First-principles data

| Crystal | Symmetry | Theory | Result |
|---|---|---|---|
| hexagonal Na3Ce2C4O12F | P63/mmc | HSE06 hybrid DFT | max. abs. magnetic moment per Ce atom (within atomic spheres) 0.94 μB |
| rhombohedral IrScF6 | R-3 | r2SCAN meta-GGA | bulk elastic modulus 25 GPa |
| CaScPt2Al | I-4m2 | r2SCAN meta-GGA | volume 20.4 Å³ per atom |
| monoclinic C18H14N2 | P21 | r²SCAN+rVV10 shifted to the HSE06 gap | calculated absorption onset energy minus bandgap 0.02 eV; direct absorption onset at α = 10 μm⁻¹ 3.16 eV; direct absorption coefficient at 589 nm 0.00 per μm; maximum theoretical PV efficiency for a 0.5-micrometer-thick absorber (direct absorption only) 3.0 % |
| Ta3Ga | I-4 | r2SCAN meta-GGA | R at λ = 450 nm 50 %; R at λ = 550 nm 53 %; R at λ = 633 nm 55 %; R at λ = 650 nm 55 % |
| triclinic Hf7SrO15 | P-1 | r2SCAN meta-GGA | rigidity modulus 77.8 GPa; modulus of elasticity in tension 202 GPa; lateral contraction ratio ν 0.30; calculated density 9.47 g/cm³; K 159 GPa; elastic anisotropy index Aᵁ 1.1 |
| monoclinic CsPHS3 | Cm | HSE06 hybrid DFT | calculated smallest valence-to-conduction band separation at the same k-point 2.94 eV; calculated Eg (with SOC) 2.94 eV |
| tetragonal Ba8As5O | I-4 | r²SCAN+rVV10 | per-atom electron population of the occupied O(2p) states 5.3; O 2p-band center vs. EF (occupied states) -2.05 eV |
| monoclinic NpCeK2N4 | P2/m | r2SCAN meta-GGA | conduction-band effective mass 7.00 m0 |
| monoclinic Pb2Cd2KCs3 | Pm | r2SCAN meta-GGA | hole eff. mass (10° from [10−1]) 1.4 m0; hole mass along the b-axis 2.5 m0; hole eff. mass (14° from [101]) 4.1 m0 |
| RbK4Np3O12 | I4/mmm | r²SCAN+U | magnetic moment per atom 0.00 Bohr magnetons per atom |
| hexagonal NiCaAs | P63/mmc | r2SCAN meta-GGA | CIE L* 70; a* 6; CIELAB yellow-blue coordinate b* 1; metric chroma C*ab 6 |
| Hf2FeCoRh2Al2 | P-4m2 | r²SCAN + SOC | magnetic anisotropy constant K 0.54 MJ/m³; E_MAE 0.39 meV per magnetic atom |
| orthorhombic Ru5Nb3 | Cmmm | r2SCAN meta-GGA | minimum niobium–ruthenium bond distance d_min 2.58 angstrom; nearest-neighbour Ru–Ru distance 2.72 angstrom |
| trigonal InYPbCl6 | P-31c | r²SCAN+rVV10 | minimum yttrium–chlorine bond distance d_min 2.64 angstrom; minimum lead–chlorine bond distance d_min 2.89 angstrom; minimum indium–chlorine bond distance d_min 3.14 angstrom |
| tetragonal AuZr2ScN | P4/mmm | r2SCAN meta-GGA | electronic density of states N(EF) with SO coupling 0.32 per eV per atom |